orthorhombic Y(SeH)Se in Pmn2_1, orthorhombic / r2SCAN+rVV10 / me* along c: 0.58 m_e / me* along a: 0.93 m_e / electron effective mass along b: 3.0 m_e
Sr3Ir2As4 in C2/m / r²SCAN / density of states at the Fermi level: 0.38 per eV per atom
tetragonal potassium indium telluride (KInTe2) in I4/mcm, tetragonal / HSE06 / theoretical Eg^dir: 1.99 eV / theoretical energy gap including spin-orbit interaction: 1.57 eV / theoretical minimum vertical band gap in the presence of SOC: 1.97 eV
cubic barium zirconium ruthenium oxide (Ba2ZrRuO6) in Fm-3m, cubic / r²SCAN / bulk modulus B0: 173 GPa
monoclinic Na2SrMg(PO4)2 in C2/c, monoclinic / r²SCAN / phosphorus 3p occupation number per atom: 1.0 / P 3p-band center vs. VBM (occupied states): -4.79 eV / oxygen 2p occupation number per atom: 5.2 / O 2p-band center vs. VBM (occupied states): -2.48 eV
Heusler Co2VAl / r²SCAN / cobalt 3d occupation number per atom: 7.9 / Co 3d-band center vs. EF (occupied states): -2.32 eV / vanadium 3d occupation number per atom: 3.9 / V 3d-band center vs. EF (occupied states): -2.46 eV / aluminum 3p occupation number per atom: 2.7 / Al 3p-band center vs. EF (occupied states): -3.64 eV
AcMo(BO3)2 in R-3 / r2SCAN+U / μ_Mo: 1.81 Bohr magnetons
monoclinic lithium mercury plutonium oxide (LiHgPuO5) in C2/c, monoclinic / r²SCAN / density of states effective mass for electrons: 7.6 m_e / effective conduction band density of states (300 K): 5.3e+20 per cm³ / energy offset of the next same-spin conduction band: 0.12 eV / effective hole mass: 3.5 m_e / mh* (DOS): 5.9 m_e / effective density of states in the valence band at 300 K: 3.6e+20 per cm³